Calculated properties

With DFT-PBEsol, we obtain for the band of the antisymmetric C-H stretch of CH3 bonded to C (8 modes per cell) at the reacting site after the step O-SiMe3* + [AlMe2(OiPr)]2 → O-Al2Me3(OiPr)2* + SiMe4 (earlier: SiMe3(NMe2) binds at O-H and loses NMe2 as HNMe2) on low-cristobalite SiO2(101) (single-silanol coverage: 4.9 nm⁻²) (1.6 nm² cell) (remark: such values missed their lab check in r2SCAN+rVV10; the product may have lower forms) a harmonic vibrational frequency (intensity-weighted average) of 3036 cm^-1.